Q: What does HISS give for Cl on O's site in amorphous In-Ga oxide (In:Ga = 3:1) (Fermi level at the conduction band minimum, against ½Cl2 and ½O2) (remark: a learned potential made the glass; not checked against measurements; the sites that gave a value needn't be typical; some sites trap no further electrons; some of its traps are shallow in r2SCAN, and may ionise in a larger cell)?
A: The standard deviation over sites of the formation energy (charge -1) is 0.96 eV.

Q: What does RPBE + a Boltzmann size-effect model give for CaCu5-type SrCu5 (single-crystalline, specularity parameter p = 0, average over crystal orientations) (remark: not checked against measurements; its bulk resistivity comes from a calculation that missed its lab check)?
A: The square-wire resistivity at 295 K (5 nm wide) is 37.3 μΩ cm, the square-wire resistivity at 295 K (10 nm wide) is 24.0 μΩ cm, the square-wire resistivity at 295 K (20 nm wide) is 17.1 μΩ cm and the square-wire resistivity at 295 K (50 nm wide) is 13.0 μΩ cm.

Task: estimate the binary-encounter-Bethe (BEB) theory on Hartree-Fock orbitals with an ωB97M-V threshold result for gaseous Mo(CO)4(PH3) (name: tetracarbonyl(phosphine)molybdenum) (remark: not checked against measurements; Hartree-Fock's electronic state may differ from DFT's).
Answer: total electron-impact ionization cross section at 8 eV 0.176 Å², total electron-impact ionization cross section at 10 eV 1.40 Å², total electron-impact ionization cross section at 12 eV 2.53 Å², total electron-impact ionization cross section at 15 eV 4.10 Å², total electron-impact ionization cross section at 20 eV 7.60 Å² and total electron-impact ionization cross section at 30 eV 13.8 Å²

Q: What does HSE06 on r²SCAN geometries give for a Zn atom (bonded to 4 O; 2.56 Å from the defect) at an O vacancy (charge +2; the missing O was bonded to 2 In and 2 Zn; nearest metals In at 2.5 Å, Zn at 2.6 Å, Zn at 2.6 Å, Zn at 2.6 Å and In at 2.7 Å) in amorphous mixed oxide of indium, gallium and zinc in the atomic proportions 5:1:6 (remark: such values missed their lab check; a learned potential made the glass)?
A: The quadrupole coupling C_Q of ⁶⁷Zn is 14.1 MHz.

Task: estimate the DD-r²SCAN result for a substitutional N atom adjacent to a substitutional Al atom in diamond cubic Si (lowest-energy configuration for each charge state).
Answer: relaxation volume (charge 0) -22.1 Å³, slope of the formation energy with tensile biaxial strain in the (001) plane (charge 0) 173 meV/%, slope of the formation energy with tensile strain under uniaxial stress along [110] (charge 0, minimum over orientations) 77 meV/% and slope of the formation energy with tensile strain under uniaxial stress along [110] (charge 0, maximum over orientations) 85 meV/%

Task: estimate the r2SCAN result for an In atom (bonded to 5 O; 3.81 Å from the defect) at an O vacancy (charge +2; the missing O was bonded to 1 Ga and 2 Zn; nearest metals Zn at 2.0 Å, Zn at 2.0 Å, Ga at 2.6 Å, Ga at 2.9 Å and In at 3.7 Å) in amorphous-phase InGaZnO4 (remark: not checked against measurements; a learned potential made the glass; includes a lasting rearrangement of the glass; without the cell's charged background, about 0.2 eV higher per unit of positive charge; with the core hole its sign may differ).
Answer: initial-state In 1s binding-energy shift (relative to its element's mean in the defect-free film) 0.29 eV and initial-state In 1s binding-energy shift (relative to the same atom without the defect) 0.22 eV

Q: What does PBE0-D3(BJ)//ωB97X-D3(BJ) give for the gas-phase ion-pair formation e⁻ + MnMe(CO) → MnMe⁻ + CO⁺ + e⁻ (remark: not checked against measurements; a structure keeps a stray imaginary mode)?
A: The thermochemical threshold energy at 0 K is 14.15 eV.

Q: What does HSE06 give for Pd incorporated on the Hf sublattice in monoclinic HfO2 (M_tot = 1 μ_B at q = -3, M_tot = 0 μ_B at q = -4) (remark: it has rearranged away from the named sites; a lower electronic state was found; one vibration describes it poorly; the host also self-traps holes; such barriers missed their lab check, and real ones can be far lower)?
A: The Marcus capture barrier (hole capture at charge -4) is 1.08 eV.